Computed values

Crystal & Symmetry & System & Theory & Remark & Result \\
\hline
HfMo₁₁Ge₄ (hafnium molybdenum germanide) & Immm & close dopant pair & HSE & - & electronic DOS in a window of about ±0.4 eV centered on the Fermi energy 0.398 states/eV per atom \\
intermetallic Mg₃PdGa₂Al₃ & P31m & - & HSE12 & - & electronic DOS in a window of about ±0.4 eV centered on the Fermi energy 0.269 states/eV per atom \\
Sr₂Pd₃InGe₄ (strontium palladium indium germanide) & C222 & Sb substitutional on Ge (Sb(Ge)) (site 2 of 3), site fraction 1/12 & r²SCAN & - & electronic DOS in a window of about ±0.4 eV centered on the Fermi energy 0.400 states/eV per atom \\
In₅Se₈ (indium selenide) & I4̄m2 & Sc substitutional on In (Sc(In)) (6-fold site), site fraction 1/10 & optB88-vdW & doubtful: the average over energy may be far from the value at the Fermi level itself, and can even change the other way & electronic DOS in a window of about ±0.4 eV centered on the Fermi energy 0.669 states/eV per atom \\
LaAg3Zn2 & P6/mmm & neutral La interstitial, 36-atom cell & LDA & doubtful: a label or description may not fit the structure that was computed & electronic DOS in a window of about ±0.4 eV centered on the Fermi energy 0.481 states/eV per atom \\
Ta₂PdSe₆ (tantalum palladium selenide) & C2/m & Nb substitutional on Ta (Nb(Ta)), site fraction 1/6 & r2SCAN+D3(BJ) & - & electronic DOS in a window of about ±0.4 eV centered on the Fermi energy 0.161 states/eV per atom \\
intermetallic Sc₇TaAg₄Zn₄ & C2/m & dopants on mutually distant sites & r²SCAN & - & electronic DOS in a window of about ±0.4 eV centered on the Fermi energy 0.801 states/eV per atom; binding energy Eb of the defect pair (negative for attraction) -0.021 eV \\
intermetallic TaMn₂Ga & P4/mmm & Li substitutional on Ga (Li(Ga)), site fraction 1/8 & r²SCAN & - & electronic DOS in a window of about ±0.4 eV centered on the Fermi energy 0.643 states/eV per atom; spin polarization near the Fermi level -4.09 %; net μ_spin per cell 26.71 Bohr magnetons; highest spin moment of any atom 2.359 Bohr magnetons \\